DFT results

Q: What does r²SCAN ΔSCF on r²SCAN+rVV10 geometries give for a surface W atom (bonded to 10 W, and to Si and C of the adsorbate; 0.1 Å above the adsorbate-free surface's top heavy atom) beside the adsorbed product of the step SiMe3* → SiMe2* + Me* (earlier: SiMe3(NMe2) dissociates at its bond to NMe2) on pristine W(110) (adsorption density 0.88 nm⁻²) (remark: its lab check passed, but had no case like this; the product may have lower forms)?
A: The W 4f7/2 binding energy (referenced to the Fermi level, calibrated to one measured line) is 31.25 eV, the W 4f7/2 core-level shift with respect to the substrate line is -0.14 eV, the ΔBE_initial(W 4f7/2) vs. substrate peak is 0.02 eV and the final-state relaxation term in BE(W 4f7/2) − BE(substrate W 4f7/2) is -0.16 eV.